Calculated properties

Within TASK, Si on C's site near the interface of nitrided SiO2 on the polar faces of 4H-SiC (0.4 Å into the 4H-SiC from interface 2, the C face, (000-1), of 4H-SiC against nitrided SiO2, at a site bonded to 1 O + 3 Si) (remark: one site in one model; one charge is only metastable; a charge may be bound only by the small cell; the same calculation in HSE06 missed its lab check) is found to have a transition level above valence band of 4H-SiC (0/-1) of 3.53 eV and a transition level above valence band of 4H-SiC (-1/-2) of 3.73 eV.
Within DFT (r2SCAN), an interstitial C atom close to the interface between Al2O3 and 4H-SiC(0001) (1.7 Å into the 4H-SiC from interface 2, the C face, (000-1), of 4H-SiC against Al2O3, bonded to 2 C at charge +2, bonded to 2 C + 1 Si at charge -2) (remark: one site in one model; a metastable level in HSE06; includes a wider rearrangement of the stack; the defect moves or rebonds away from this site; not converged with the cell's size; the same calculation in HSE06 missed its lab check) is found to have a transition level above valence band of 4H-SiC (+2/+1) of 1.23 eV and a transition level above valence band of 4H-SiC (+1/0) of 0.28 eV.